Calculated properties

r2SCAN predicts that Rh8Cr (I4/mmm, No. 139) has a mean Bader charge on chromium atoms of 1.03 e and a mean Bader charge on rhodium atoms of -0.13 e.
r2SCAN gives Sc8AsTe4Se3 (R-3m, No. 166) a N_3d(EF) of Sc in states/(eV·Sc atom) of 0.85, a N_4s(EF) of As in states/(eV·As atom) of 0.005, a N_4p(EF) of As in states/(eV·As atom) of 0.037, a N_5s(EF) of Te in states/(eV·Te atom) of 0.004, a N_5p(EF) of Te in states/(eV·Te atom) of 0.071 and a N_4p(EF) of Se in states/(eV·Se atom) of 0.032.
r2SCAN predicts that GaAg4Sc5 (P4/mmm, No. 123) has a width of the hyperbolic frequency range of 0.00 eV and an interband ε2 averaged over 800–2500 nm of 22.
r2SCAN+rVV10 predicts that CuYKBr6 (C2, No. 5) has an E_hull of 56 meV/atom, a cohesion energy of 3.53 eV atom⁻¹ and a volumetric mass density of 3.81 g/cc.